formula & space group & system & functional & remark & E_f [eV] \\
\hline
Cu1 Pd2 Sn1 & P4/mmm & neutral V_{Pd} (next to 4 Cu, 4 Pd and 4 Sn), vs. pure elements, 32 atoms/cell & vdW-DF-cx & doubtful: it includes the strain energy of another functional's geometry & 1.52 \\
K2PbZrSe4 & P2/m & neutral Pb vacancy, 32-atom cell, from the pure elements & DFT-r2SCAN & - & 2.91 \\
Cd7 Mg1 Se4 Te4 & P3m1 & neutral V_{Se} (site 1 of 4), vs. pure elements, 48 atoms/cell & MACE-MPA-0 (machine-learned potential) & - & 2.67 \\
Ni1 Rh1 Sc1 Y1 & F-43m & neutral Sc_{Rh}, vs. pure elements, 32 atoms/cell & PBEsol+SOC & - & 2.66 \\
Al1 Pt9 Sn2 & P4/mmm & neutral V_{Sn}, vs. pure elements, 24 atoms/cell & r2SCAN+rVV10+SOC & doubtful: it includes the strain energy of another functional's geometry & 2.99 \\
Cd1 Hg1 S1 Te1 & R3m & neutral V_{Te}, vs. pure elements, 28 atoms/cell & AM05 & doubtful: it includes the strain energy of another functional's geometry & 1.15 \\
Ag5 Cu2 & C2/m & neutral Ag_{i}, supercell of 35 atoms, under copper-rich conditions & GAM & doubtful: it includes the strain energy of another functional's geometry & 4.51 \\
Cu1 La1 Mg1 Zn1 & F-43m & neutral Zn_{Mg}, vs. pure elements, 32 atoms/cell & DFT (LDA) & doubtful: it includes the strain energy of another functional's geometry & 0.52 \\
Ba1 Mg4 Sr1 & F-43m & neutral V_{Ba}, vs. pure elements, 24 atoms/cell & DFT-PBEsol & doubtful & 1.85 \\
B2 Ti3 & P4/mbm & neutral V_{B}, supercell of 30 atoms, under boron-rich conditions & DFT-r2SCAN & - & 2.90 \\
Mg1 Se5 Te2 Zn6 & R3m & neutral V_{Zn} (site 2 of 6), vs. pure elements, 42 atoms/cell & r2SCAN+D4 & doubtful: it includes the strain energy of another functional's geometry & 2.16 \\
Mg4 Zr5 & I4/mmm & neutral Zr_{Mg}, supercell of 27 atoms, under zirconium-rich conditions & DFT-r2SCAN & - & 0.10 \\
As3 La8 P1 S4 & R-3m & neutral As_{S} (site 2 of 2), vs. pure elements, 32 atoms/cell & DFT-PBEsol & - & 1.45 \\
As5 In6 N1 & Cm & neutral H_{i}, vs. pure elements, 36 atoms/cell & r2SCAN+SOC & doubtful: it includes the strain energy of another functional's geometry & 0.28 \\
Cu1 La2 Ni1 Si4 & Amm2 & neutral Si_{Ni}, vs. pure elements, 32 atoms/cell & DFT-HSE06 & doubtful: it includes the strain energy of another functional's geometry & 1.61 \\
Ta3MoSi2C6 & P3m1 & neutral Ta vacancy (site 1 of 3), 48-atom cell, from the pure elements & DFT-PBEsol & - & 4.42 \\
Cd1 Hg4 S2 Se3 & Imm2 & neutral V_{Hg} (site 1 of 4), vs. pure elements, 30 atoms/cell & DFT-r2SCAN & - & 2.61 \\
Co1 Cr3 Nb2 & R-3m & neutral Co_{Nb}, vs. pure elements, 24 atoms/cell & DFT-HSE06 & doubtful: it includes the strain energy of another functional's geometry & -3.46 \\
ScCu9In2 & C2/m & neutral Cu vacancy (site 3 of 3), 36-atom cell, from the pure elements & optB88-vdW & doubtful: it includes the strain energy of another functional's geometry & 0.96 \\
Br4 In1 Rb1 Tl2 & P2/m & neutral Tl_{Br} (next to 1 In, 2 Rb and 3 Tl), vs. pure elements, 32 atoms/cell & DFT-PBEsol & - & 4.08 \\
Au8 Ca3 Si3 & P-1 & neutral Si_{Au} (site 4 of 4), vs. pure elements, 28 atoms/cell & vdW-DF-C09 & doubtful: it includes the strain energy of another functional's geometry & 0.69 \\
B1 Rh6 Sc2 & Fm-3m & neutral V_{B}, vs. pure elements, 36 atoms/cell & SCAN+rVV10 & doubtful: it includes the strain energy of another functional's geometry & 2.61 \\
Hf1 Mn1 Rh1 Ti1 & P4mm & neutral V_{Hf}, vs. pure elements, 32 atoms/cell & DFT-r2SCAN & - & 3.72 \\
At1 Cs4 O5 & I4 & neutral O_{i}, vs. pure elements, 30 atoms/cell & DFT-r2SCAN & - & 1.81 \\
Ni3AuO & Pm-3m & neutral Au vacancy, 35-atom cell, from the pure elements & DFT-r2SCAN & - & 1.92 \\
Mn1 Ta1 V1 & Imma & neutral Vac_{Mn}, vs. pure elements, 36 atoms/cell & SevenNet-l3i5 (machine-learned potential) & - & 2.30 \\
Co1 Zn4 Zr1 & Pmma & neutral Zn_{Co}, vs. pure elements, 24 atoms/cell & MS-PBEl & doubtful: it includes the strain energy of another functional's geometry & 0.33 \\
N4 O1 Ti8 & P-4m2 & neutral V_{N} (site 3 of 3), vs. pure elements, 26 atoms/cell & DFT-r2SCAN & - & 4.15 \\
Sn3 U1 & P4/mmm & neutral V_{Sn} (site 2 of 2), supercell of 32 atoms, under uranium-rich conditions & DFT-r2SCAN & doubtful: it includes the strain energy of another functional's geometry & 0.18 \\
Fr4 Se4 Ti1 & I-42m & neutral V_{Se}, vs. pure elements, 36 atoms/cell & PET-MAD-S 1.6+D3(BJ) (machine-learned potential) & - & 4.10 \\
Co1 S2 & Pa-3 & neutral V_{S}, supercell of 24 atoms, under cobalt-rich conditions & DFT-r2SCAN & - & 0.95 \\
Ni1 Si4 Ti1 & C2/m & neutral Ni_{Si} (next to 3 Si and 4 Ti), vs. pure elements, 36 atoms/cell & DFT-PBEsol & - & 0.65 \\